DFT results

A neutral Ir antisite on the Cr site in cubic MoCr<sub>4</sub>Ir [F-43m] (24-atom supercell, elemental reference states) was studied in r2SCAN, where its formation energy E<sub>f</sub> equals -0.49 eV.

A neutral Lu vacancy (site 2 of 2) in CaLu2Po4 [P2/m] (28-atom cell, from the pure elements) was studied in r2SCAN, where its formation energy E<sub>f</sub> equals 4.77 eV.

Within r2SCAN, a neutral Ga monovacancy (site 1 of 4) in monoclinic In<sub>3</sub>Ga<sub>4</sub>AlSb<sub>8</sub> [Cm] (48-atom supercell, elemental reference states) is found to have a formation energy E<sub>f</sub> of 2.54 eV.

Within mBEEF, a neutral Sn antisite on the Pt site (site 2 of 2) in orthorhombic La<sub>5</sub>Pt<sub>2</sub>Sn [Fmmm] (32-atom supercell, elemental reference states) (remark: doubtful: it includes the strain energy of another functional's geometry) is found to have a formation energy E<sub>f</sub> of 1.01 eV.

A neutral Cr monovacancy in hexagonal CrB<sub>2</sub> (chromium diboride) [P6<sub>3</sub>/mmc] (48-site supercell, μ_Cr at the Cr-rich limit) was studied in MACE-MPA-0 (machine-learned potential), where its formation energy E<sub>f</sub> equals 3.54 eV.

Within PBEsol, a neutral B interstitial in Co3Pd [P4/mmm] (32-atom cell, Pd-rich) is found to have a formation energy E<sub>f</sub> of -0.05 eV.

Within SevenNet-0 (machine-learned potential), a neutral Au monovacancy (site 6 of 7) in orthorhombic PdAu<sub>14</sub>In [Amm2] (32-atom supercell, elemental reference states) is found to have a formation energy E<sub>f</sub> of 0.27 eV.

Within LDA, a neutral Pd monovacancy in tetragonal PdRh<sub>2</sub>Se<sub>4</sub> [I4<sub>1</sub>/amd] (28-atom supercell, elemental reference states) (remark: doubtful: it includes the strain energy of another functional's geometry) is found to have a formation energy E<sub>f</sub> of 1.08 eV.

Within r²SCAN+SOC, a neutral Nb-on-Ta antisite (next to 8 Nb) in Ta3Nb2 [I4/mmm] (25-atom cell, Nb-rich) (remark: doubtful: it includes the strain energy of another functional's geometry) is found to have a formation energy E<sub>f</sub> of -0.04 eV.

Within BEEF-vdW, a neutral Cu antisite on the In site in cubic GdCu<sub>4</sub>In [F-43m] (24-atom supercell, elemental reference states) is found to have a formation energy E<sub>f</sub> of 0.66 eV.

Within r²SCAN+D3(BJ), a neutral Ga antisite on the Y site (6-fold site) in hexagonal Y<sub>4</sub>GaN<sub>3</sub> [P6<sub>3</sub>/mmc] (48-atom supercell, elemental reference states) is found to have a formation energy E<sub>f</sub> of 5.08 eV.

Within LDA, a neutral Ge antisite on the Cu site (4-fold site) in tetragonal La<sub>2</sub>Cu<sub>3</sub>Ga<sub>4</sub>Ge [P-4m2] (40-atom supercell, elemental reference states) (remark: doubtful: it includes the strain energy of another functional's geometry) is found to have a formation energy E<sub>f</sub> of -0.29 eV.

Within PBEsol, a neutral Hg monovacancy (site 6 of 6) in monoclinic CdHg<sub>6</sub>Te<sub>7</sub> [Cm] (42-atom supercell, elemental reference states) is found to have a formation energy E<sub>f</sub> of 1.45 eV.

A neutral Al-on-Ga antisite in Ga2Al2N3P [Cmm2] (32-atom cell, from the pure elements) was studied in WC (remark: doubtful: it includes the strain energy of another functional's geometry), where its formation energy E<sub>f</sub> equals -1.39 eV.

Within PET-OMAD-S (machine-learned potential), a neutral Ta monovacancy (8-fold site) in hexagonal Ta<sub>5</sub>Si<sub>3</sub>N [P6<sub>3</sub>/mcm] (36-atom supercell, elemental reference states) is found to have a formation energy E<sub>f</sub> of 1.31 eV.

A neutral Al antisite on the Au site (site 1 of 3) in orthorhombic Ba<sub>4</sub>Au<sub>3</sub>Al [Pmm2] (32-atom supercell, elemental reference states) was studied in PBEsol, where its formation energy E<sub>f</sub> equals 1.13 eV.

Within BLYP, a neutral Ca antisite on the Pb site in orthorhombic CaPbHf<sub>2</sub>O<sub>6</sub> [Imm2] (40-atom supercell, elemental reference states) (remark: doubtful: it includes the strain energy of another functional's geometry) is found to have a formation energy E<sub>f</sub> of -4.76 eV.

Within r2SCAN, a neutral Y monovacancy in rhombohedral YFeGe<sub>2</sub> [R-3m] (32-atom supercell, elemental reference states) (remark: not the ground state) is found to have a formation energy E<sub>f</sub> of 3.26 eV.

A neutral Co antisite on the La site in trigonal La<sub>3</sub>CoAl<sub>3</sub>Sn<sub>2</sub> [P31m] (27-atom supercell, elemental reference states) was studied in PET-OMat-S (machine-learned potential), where its formation energy E<sub>f</sub> equals 3.24 eV.

Within HSE06, neutral B in an interstitial position in rhombohedral Be<sub>17</sub>Ta<sub>2</sub> [R-3m] (38-site supercell, μ_Be at the Be-rich limit) (remark: doubtful: it includes the strain energy of another functional's geometry) is found to have a formation energy E<sub>f</sub> of 1.80 eV.

A neutral S monovacancy (site 7 of 7) in trigonal MgZn<sub>7</sub>S<sub>7</sub>Se [P3m1] (48-atom supercell, elemental reference states) was studied in PBEsol+D3(BJ) (remark: doubtful: it includes the strain energy of another functional's geometry), where its formation energy E<sub>f</sub> equals 4.43 eV.

Within TM, a neutral Fe monovacancy in cubic WMnFe<sub>4</sub> [F-43m] (24-atom supercell, elemental reference states) (remark: doubtful: it includes the strain energy of another functional's geometry) is found to have a formation energy E<sub>f</sub> of 2.39 eV.

A neutral Hg-on-S antisite in Hg4SSeTe2 [I-42m] (32-atom cell, from the pure elements) was studied in LDA (remark: doubtful: it includes the strain energy of another functional's geometry), where its formation energy E<sub>f</sub> equals 1.53 eV.

Within BLYP, a neutral Ni-on-Cu antisite (next to 4 Ag, 4 Cu and 4 Sn) in Ag2Cu3NiSn2 [Pmm2] (32-atom cell, from the pure elements) (remark: doubtful: it includes the strain energy of another functional's geometry) is found to have a formation energy E<sub>f</sub> of -0.15 eV.

Within PBEsol, a neutral As vacancy in Ga4NPAs2 [Amm2] (32-atom cell, from the pure elements) is found to have a formation energy E<sub>f</sub> of 1.70 eV.

Within r2SCAN, a neutral Cd antisite on the Zn site (site 1 of 2) in monoclinic CdHg<sub>3</sub>Zn<sub>2</sub>S<sub>6</sub> [Cm] (36-atom supercell, elemental reference states) (remark: doubtful: it includes the strain energy of another functional's geometry) is found to have a formation energy E<sub>f</sub> of 0.26 eV.

A neutral Mg antisite on the Se site (next to 1 Mg and 3 Zn) in monoclinic Mg<sub>3</sub>Zn<sub>3</sub>S<sub>4</sub>Se<sub>2</sub> [Cm] (36-atom supercell, elemental reference states) was studied in r2SCAN, where its formation energy E<sub>f</sub> equals 4.63 eV.

A neutral Ag monovacancy (site 2 of 3) in tetragonal HfAg<sub>3</sub> [P4/nmm] (32-site supercell, μ_Hf at the Hf-rich limit) was studied in r2SCAN, where its formation energy E<sub>f</sub> equals 0.59 eV.

A neutral Ge monovacancy (site 4 of 5) in monoclinic Ge<sub>5</sub>Si<sub>11</sub> [Cm] (32-site supercell, μ_Ge at the Ge-rich limit) was studied in r2SCAN (remark: doubtful: a label or description may not fit the structure that was computed), where its formation energy E<sub>f</sub> equals 3.09 eV.

Within r²SCAN+SOC, a neutral Ge monovacancy (site 3 of 10) in rhombohedral Ge<sub>5</sub>Si<sub>2</sub> [R3m] (42-site supercell, μ_Si at the Si-rich limit) (remark: doubtful: it includes the strain energy of another functional's geometry) is found to have a formation energy E<sub>f</sub> of 2.79 eV.

Within r2SCAN, neutral Fe in an interstitial position in triclinic SiO<sub>2</sub> (silicon(IV) oxide) [P1] (48-site supercell, μ_O at the O-rich limit) is found to have a formation energy E<sub>f</sub> of 4.44 eV.

A neutral Ta monovacancy in tetragonal TaSn<sub>2</sub> [I4/mcm] (24-site supercell, μ_Sn at the Sn-rich limit) was studied in PBEsol, where its formation energy E<sub>f</sub> equals 1.14 eV.